First-principles data

compound, symmetry, system, method, valence band maximum below the vacuum level [eV]
BaSnS2, P21/c, "(100) surface, ending in S over Sn and S, from the bulk band edges", r2SCAN+rVV10, 6.2
IrMn2Ba3O9, "R-3m, #166", "(10-14) facet, terminated by half a layer of O, with Mn2O2 beneath, from the bulk band edges", HSE06 hybrid DFT, 6.5